Simulation summary

With DFT-r2SCAN, we obtain for Zn4AuPd2 (I4/mmm, no. 139) a nearest neighbours (Au–Zn) of 2.62 Å and a nearest neighbours (Pd–Zn) of 2.62 Å.

With DFT-r2SCAN, we obtain for ZnMn4C2P (P-6m2, no. 187) a nearest neighbours (Mn–C) of 1.93 Å, a nearest neighbours (Mn–P) of 2.35 Å and a nearest neighbours (Mn–Zn) of 2.70 Å.

Calculations on IrScSb (Pnma, no. 62) with DFT-r2SCAN yield a nearest neighbours (Ir–Sb) of 2.60 Å and a nearest neighbours (Sc–Ir) of 2.86 Å.

With r2SCAN+rVV10, we obtain for HgRbAsSe3 (P2_1/m, no. 11) a nearest neighbours (As–Se) of 2.38 Å, a nearest neighbours (Hg–Se) of 2.64 Å and a nearest neighbours (Rb–Se) of 3.42 Å.